Simulation summary

formula  space group  case  functional  result
ZrNBr  -  sheet  PBEsol  lattice constant a 3.624 Å; height between the outermost atoms 6.512 Å
ordered Ge0.5Si0.5O2  #4  -  PBEsol  lattice constant a 4.999 Å; lattice constant b 5.038 Å; lattice constant c 7.036 Å; density 3.087 g/cm³; mean distance to the nearest neighbour 1.665 Å; β of the conventional cell 90.21 °